Computed values

Crystal & Space group & Method & Lowest q = 0 optical phonon frequency ν$_{opt}$ (minus sign if imaginary) [1/cm] & Mean electronic dielectric constant ε$_{∞}$ & Directionally averaged long-wavelength refractive index & n$_{e}$ − n$_{o}$ \\
\hline
Li$_{2}$TlPO$_{4}$ & I$\bar{4}$2m & r2SCAN+D4 & 51.83 & 3.472 & 1.863 & -0.018 \\